Computed values

rhombohedral RhGeTe₃ (R3̄), tellurium vacancy by r2SCAN+rVV10 with HSE06 band edges → number of unpaired electrons per defect of charge 0 0.00, number of unpaired electrons per defect of charge -1 1
β-HfMo2O8 (C2/c), interstitial Hf by r2SCAN with HSE06 band edges → number of unpaired electrons per defect of charge -2 4
LiMg4Os2H13 (P63/mmc), interstitial Os by r2SCAN with HSE06 band edges → number of unpaired electrons per defect of charge -4 0.00
Sr2CaBN3 (P4/mmm), Li on Ca's site by r2SCAN with HSE06 band edges → number of unpaired electrons per defect of charge +3 2, number of unpaired electrons per defect of charge +2 1, number of unpaired electrons per defect of charge +1 0.00, number of unpaired electrons per defect of charge -1 0.00
enargite-type copper(I) tetrathiophosphate, chlorine-on-sulfur substitution, 4b site (0.24, 0.67, 0.62) by r2SCAN with HSE06 band edges (remark: further charges may be stable) → number of unpaired electrons per defect of charge 0 1, number of unpaired electrons per defect of charge -1 0.00
Mg2Al4Si5O18 (Cccm), Al on Si's site, site 4a at 0 0 0.25 by r2SCAN with HSE06 band edges (remark: further charges may be stable) → number of unpaired electrons per defect of charge 0 1, number of unpaired electrons per defect of charge -1 0.00
monoclinic hafnium dioxide (P2₁/c), nitrogen-on-oxygen substitution, 4e (0.43, 0.17, 0.66) by r2SCAN with HSE06 band edges → number of unpaired electrons per defect of charge +3 0.00, number of unpaired electrons per defect of charge +2 1, number of unpaired electrons per defect of charge +1 0.00, number of unpaired electrons per defect of charge 0 1, number of unpaired electrons per defect of charge -1 0.00
triclinic Ca₅Ge₃O₁₁ (P1̄), antisite calcium on the germanium sublattice, atomic position 2i: 0.45, 0.43, 0.27 by r2SCAN with HSE06 band edges (remark: further charges may be stable) → number of unpaired electrons per defect of charge +3 1, number of unpaired electrons per defect of charge +2 0.00, number of unpaired electrons per defect of charge +1 1, number of unpaired electrons per defect of charge -1 1, number of unpaired electrons per defect of charge -2 0.00
Pb2B2O5 (P1), interstitial O by r2SCAN with HSE06 band edges (remark: further charges may be stable) → number of unpaired electrons per defect of charge 0 0.00, number of unpaired electrons per defect of charge -1 1, number of unpaired electrons per defect of charge -2 0.00
Ag2BeSiSe4 (I-4), Al on Si's site by r2SCAN with HSE06 band edges → number of unpaired electrons per defect of charge 0 1, number of unpaired electrons per defect of charge -1 0.00
orthorhombic C₁₀H₈N₆Se₂Zn (Cmce), sulfur-on-nitrogen substitution, Wyckoff position 8f (0, 0.1, 0.86) by r2SCAN+rVV10 with HSE06 band edges → number of unpaired electrons per defect of charge +1 0.00, number of unpaired electrons per defect of charge 0 1, number of unpaired electrons per defect of charge -1 0.00
Y3O4Br (Cmcm), interstitial Y by r2SCAN with HSE06 band edges → number of unpaired electrons per defect of charge +3 0.00, number of unpaired electrons per defect of charge +2 1, number of unpaired electrons per defect of charge +1 2, number of unpaired electrons per defect of charge 0 1